GGA-PBEsol predicts that a (001) film of MnAsSe (~8 Å thick, indexed on the ordered crystal's axes, outermost As replaced by P) has a workfunction of 4.90 eV.

GGA-PBEsol predicts that the (10-10) surface of SrAl (space group P63/mmc) (11.6 Å film) has a workfunction of 2.80 eV.

r²SCAN predicts that the (010) surface of RuB (space group Immm) (4.9 Å film) has a workfunction of 5.54 eV.

HSE gives the (10-10) surface plane of ScHfP2 (space group R-3m, No. 166) (thickness t = 10.6 Å) a workfunction of 4.15 eV.

BLYP predicts that the (100) surface of SrMnSb2 (space group P4/nmm) (8.7 Å film) (remark: not the ground state) has a workfunction of 2.85 eV.

r²SCAN gives the (110) surface plane of Ir3InAl2 (space group P4/mmm, No. 123) (thickness t = 8.4 Å) a workfunction of 4.96 eV.

HSE gives the (001) surface of MgB4 (space group Pnma) (11.1 Å film) a workfunction of 3.71 eV.

GGA-PBEsol gives the (100) surface plane of Ca2Ag (space group I4/mmm, No. 139) (thickness t = 3.7 Å) a workfunction of 3.29 eV.

GGA-PBEsol predicts that the (001) surface plane of NbMn4P2 (space group P4_2/mnm, No. 136) (thickness t = 9.0 Å) has a workfunction of 4.56 eV.

SCAN+rVV10 predicts that the (100) surface of HfTi3P2 (space group I4mm) (5.4 Å film) has a workfunction of 3.82 eV.

GGA-PBEsol gives the (11-20) surface of Ba8Sr6Ir (space group R-3) (11.4 Å film) a workfunction of 2.46 eV.

GGA-PBEsol predicts that a (100) film of Ba2Ag (thickness ≈ 12 Å) has a workfunction of 2.72 eV.